Simulation summary

compound, space group, system, functional, result
rhombohedral CdZnSi₂S₆, R3, +1.12% shear strain between [11-20] and [1-100], GGA-PBEsol, orientationally averaged effective hole mass (harmonic average) 0.621 mₑ; E(ε) − E(0) 0.338 meV per atom; shear stress component 0.526 GPa
body-centered tetragonal Sn, I4/mmm, started as I4/mmm, WC, N(E) within ~0.2 eV of E_F 0.549 states/eV per atom